Ca3MgB16 in Pm by DFT-r2SCAN → mean separation ⟨d⟩ between magnesium and its 11 closest neighbors 2.680 angstrom, mean separation ⟨d⟩ between calcium and its 11 closest neighbors 2.726 angstrom